Within r²SCAN+D3(BJ), InB3N2P2 (P21/m) is found to have an E_form of -0.07 eV per atom.
Within DFT (r2SCAN), Mo substituting for Nb (site 1 of 3) in TaNb2P3 (C2) (12.5% Mo) is found to have an a of 4.702 Å, a lattice parameter b of 11.38 Å, a c of 7.431 Å, an average bond length at the dopant site (6 nearest neighbors) of 2.506 Å and a volumetric strain based on volume per atom of -0.907 %.
the (112̄0) hcp Al surface (P6₃/mmc) (11.4 Å film) was studied in MEAM (force field), where its surface energy σ equals 0.86 J/m2. When Al (Fm-3m) is measured, the mean surface energy is 1.14 J/m² (at 23-32% of melting temperature, possibly oxidized surface, void annealing).
Within MEAM (force field), a (001) slab of MnFe₂ intermetallic (Fmmm) (6.0 Å film) is found to have a surface energy σ of 2.31 J/m2.
Within PET-OMat-S (machine-learned potential), the (010) ordered Cd₀.₂Hg₀.₄Zn₀.₄Te surface (Imm2) (8.9 Å film) is found to have a surface energy σ of 0.15 J/m2.
Within PET-OMat-S (machine-learned potential), In3Al3P3Sb2As (P31m) is found to have a volume per atom of 26.9 Å³ per atom.
the platinum palladium nickel germanide PtPdNi₂Ge₄ (Pm) was studied in MACE-MPA-0 (machine-learned potential), where its volume per atom equals 15.3 Å³ per atom.
the (112̄0) Cd₂AsI surface (R3m) (9.0 Å film) was studied in DFT-PBEsol, where its average nearest-neighbor distance ⟨dNN⟩ equals 2.634 Å, its distance between the top and bottom atomic planes of the slab equals 7.664 Å and its shortest interatomic distance equals 2.516 Å.
The (111) surface of Cs2IrCl6 (Fm-3m) (17.5 Å film) was studied in DFT-PBEsol, where its density of states within about 0.2 eV of the Fermi energy equals 0.760 states/eV per atom, its spin polarization P close to the Fermi level equals -84.90 % and its maximum local spin moment equals 0.602 μ_B.
Within DFT (LDA), the (112̄0) BeZnSTe surface (R3m) (7.8 Å film) is found to have an EA of 3.69 eV.
Within DFT-PBE, Mn at the Ni position in cobalt nickel silicide CoNi₃Si₈ (Pm3̄m) (1 in 6) is found to have a substitutional energy of 0.32 eV.
A freestanding sheet of InAl₂Se₂S was studied in DFT-PBEsol (remark: doubtful), where its EA equals 3.90 eV.
Within DFT-PBEsol, a (101̄0) slab of strontium magnesium hydride Sr₂MgH₆ (P3̄m1) (14.1 Å film) is found to have an E_vac − E_VBM of 2.78 eV.
Within DFT (r2SCAN), Mo at the Nb position in titanium niobium boride TiNbB₂ (Amm2) (1 in 7) is found to have a density of states within about 0.4 eV of the Fermi energy of 0.354 states/eV per atom.
Within DFT (LDA), Zn substituting for Ga in GaP (I-4m2) (under +2.4% of biaxial strain in the (001) plane, 1 in 16) (remark: doubtful: it includes the strain energy of another functional's geometry) is found to have a substitutional energy of 0.82 eV.
the bismuth antimonide BiSb (Pm3̄m) was studied in r²SCAN+SOC (remark: doubtful: it includes the strain energy of another functional's geometry), where its ΔE_mix vs. Im3̄m Sb and Im3̄m Bi equals 4.130 meV per atom.
A freestanding sheet of ordered Al₀.₅In₀.₂₅Ga₀.₂₅Te₀.₂₅Se₀.₇₅ was studied in r²SCAN+rVV10 (remark: doubtful), where its E_vac − E_VBM equals 6.13 eV.
Within DFT-PBE, the (101̄0) Cd₆Te₅Se surface (P31m) (6.9 Å film) is found to have a surface energy σ of 0.19 J/m2.
ordered Ga₀.₈₇₅Al₀.₁₂₅As (Cm) was studied in DFT (LDA), where its computed occupied-unoccupied gap equals 0.055 eV.
Within PET-OMat-S (machine-learned potential), ordered Ga₀.₅Al₀.₅Sb₀.₅As₀.₅ (R3m) is found to have an E_form of -0.26 eV per atom.
the (112̄0) PbCdSeTe surface (R3m) (6.4 Å film) was studied in DFT-PBEsol, where its E_vac − E_VBM equals 4.96 eV.
the (100) ordered Ge₀.₅Si₀.₅O₂ surface (Cmmm) (6.1 Å film) was studied in DFT (r2SCAN), where its EA equals 4.57 eV.
A (110) slab of NiCuAl intermetallic (I4mm) (8.2 Å film) was studied in DFT (LDA), where its density of states within about 0.2 eV of the Fermi energy equals 0.468 states/eV per atom.
A (010) slab of hafnium tungsten oxide HfWO₄ (Cmmm) (10.5 Å film) was studied in DFT-PBE, where its E_vac − EF equals 3.36 eV.